Computed values

gas-phase diatomic BeF dissociating to Be + F / PBE0-D3(BJ)//ωB97X-D3(BJ) (remark: not checked against measurements) / BDE at 0 K: 5.87 eV
amorphous In-Ga-Zn-O (In:Ga:Zn = 5:1:6), In atom (bonded to 5 O; 4.00 Å from the defect) at an O vacancy holding one H (charge -1; as H on metal; the missing O was bonded to 3 In; nearest metals In at 1.9 Å, In at 2.2 Å, In at 2.4 Å, In at 2.5 Å and Ga at 3.6 Å) / HSE06 on r2SCAN geometries (remark: such values missed their lab check, which had only other elements; a learned potential made the glass; it may ionize in a larger cell; metals trap two of the electrons, and in HSE06 such forms are almost never as stable as charge +1; includes a lasting rearrangement of the glass) / ¹¹⁵In nuclear quadrupole coupling constant (C_Q): -189 MHz
amorphous In-Ga-Zn-O (In:Ga:Zn = 3:1:2), O atom (neighbours Ga at 1.87 Å (which has 4 O), Zn at 1.96 Å (4 O), Zn at 2.04 Å (4 O), In at 2.17 Å (5 O)), sample 1, generated by quenching, no defect introduced, smeared by 1 eV, energy axis anchored to the peak position measured for ZnO / r2SCAN with a full core hole (remark: such values missed their lab check; a learned potential made the glass) / oxygen K-edge photoabsorption onset (defined by σ reaching 0.25 Mb): 532.37 eV / E_centroid (O K-edge XAS, 528–548 eV): 538.68 eV / photon energy of the 1st of 2 absorption maxima at the oxygen K edge: 534.2 eV / hν at the 2nd of 2 O K-edge absorption maxima: 536.3 eV
a-InGaZnO₄ model prepared by cooling at 3 K/ps, O atom (bonded to 1 Ga and 3 Zn; 3.26 Å from the defect) at an O vacancy holding one H (charge -1; as H on metal; the missing O was bonded to 2 In and 1 Zn; nearest metals Zn at 1.4 Å, Ga at 1.5 Å, In at 2.4 Å, Zn at 2.9 Å and Zn at 3.5 Å) / LAK on r2SCAN geometries (remark: such values missed their lab check; a learned potential made the glass; metals trap two of the electrons, and in HSE06 such forms are almost never as stable as charge +1; the sign means little, as η is near 1) / ¹⁷O quadrupole coupling C_Q (eQV_zz/h): -2.30 MHz
N on O's site in amorphous In-Zn oxide (In:Zn = 1:2), at an O site originally bonded to Zn at 2.00 Å, In at 2.08 Å, Zn at 2.09 Å, In at 2.09 Å, Fermi level at the conduction band minimum, against ½N2 and ½O2 / HSE06 (relaxed in HSE06) (remark: a learned potential made the glass; not checked against measurements, and a related check on crystals missed; one site in one model; may include the glass's own relaxation) / formation energy in charge state +1: 4.72 eV / formation energy in charge state -1: 4.01 eV
surface formed by adsorbing HBr on bare AlN(10-10) at an areal density of 4.3 nm⁻², 0.93 nm² surface cell / r2SCAN+rVV10 / average Bader charge, before surface modification, on surface Al atoms that receive 1 added Br: 2.43 e / ⟨q_Bader⟩ after modification, surface Al coordinated by 1 added Br: 2.48 e / ⟨d(Al–N)⟩ of the intact back bonds before modification for surface Al bonded to 1 of the added Br atoms: 1.810 Å / mean Al–N back-bond length after modification, intact back bonds of surface Al bonded to 1 added Br: 1.883 Å
gas-phase dissociative ionization e⁻ + RhMe(CO)3 → Rh(CO)3⁺ + CH3 + 2 e⁻ / PBE0-D3(BJ)//ωB97X-D3(BJ) (remark: not checked against measurements) / thermodynamic threshold energy at 0 K: 9.83 eV
clean (110)-oriented RuAl surface, O atom (in C4O4W; bonded to C; one of 2 alike) of reacted W(CO)6 (split into C4O4W (on Al and Ru) and 2 × CO (on Ru)), adsorbed at a surface density of 1.00 × 10¹⁴ per cm² / r2SCAN on r2SCAN+rVV10 geometries (remark: other products may be lower; a charge-transfer final state, so the main line may lie higher) / Bader charge on O in the core-hole state, including the charge of the hole: -0.72 e / change in adsorbate Bader electron population from the ground state to the core-hole state (overestimates electron transfer): 0.89